Calculated properties

Within PET-OMat-S+D3(BJ) (machine-learned potential), Se (C2/m) (at 8 GPa) (remark: doubtful) is found to have a relative enthalpy ΔH vs. the R-3m polymorph of 28.99 meV per atom.